Computed values

formula  space group  system  functional  result
Fr3Ir2O6  R-3  -  DFT (r2SCAN)  total spin magnetic moment with spin-orbit coupling 0.86 μB per formula unit
scheelite-type YVO4  I4_1/a  substitutional Mn impurity at the Y site, Δμ at the growth limit of lowest defect ΔHf  r²SCAN with HSE06 band edges  formation energy at the VBM for charge state +3 -1.06 eV; formation energy at the VBM for charge state 0 1.51 eV
rhombohedral Au3Ga7Yb  R-3c, #167  -  DFT (r2SCAN)  principal component of the electric field gradient at the gold site -7.82 ×10²¹ V/m²; EFG asymmetry (Au) 0.19; magnitude of the Au quadrupole coupling constant 103 MHz; highest nuclear quadrupole resonance frequency of gold 52.0 MHz
monoclinic Co2Na3O6Pd  C2, #5  -  r²SCAN+U  electron density-of-states effective mass 4.5 m₀; Nc at 300 K 2.4e+20 cm⁻³; separation between the lowest conduction band and the next one of the same spin 0.03 eV; hole effective mass 24 m₀; density of states effective mass of holes 23 m₀; 300 K effective density of valence-band states NV 2.7e+21 cm⁻³
hexagonal Ca2Ni12P7  P-6, #174  -  DFT (r2SCAN)  lowest plasmon energy ħω_pl 19.10 eV; width of the hyperbolic region 0.00 eV
orthorhombic GdHgRbTe3  Cmcm, #63  -  r²SCAN+rVV10  Weiss temperature -4.9 K
tetragonal AuMgSn2Sr  I-4m2, #119  -  DFT (r2SCAN)  principal component of the electric field gradient at the gold site -4.92 ×10²¹ V/m²; EFG asymmetry (Au) 0.00; magnitude of the Au quadrupole coupling constant 65.1 MHz; highest nuclear quadrupole resonance frequency of gold 32.6 MHz
anatase titanium dioxide  I41/amd, #141  K in an interstitial position (K_{i}), Δμ at the growth limit of lowest defect ΔHf  r²SCAN with HSE06 band edges  formation energy at the VBM for charge state +1 1.12 eV; formation energy at the VBM for charge state 0 4.75 eV